DFT results

HISS run on I6In2Zr (space group No. 148) finished: calculated band gap = 2.18 eV